With r2SCANh, we obtain for Sb3 Se6 Y1 in P2$_{1}$/c, No. 14 a net spin moment of 0.00 μ_B/atom.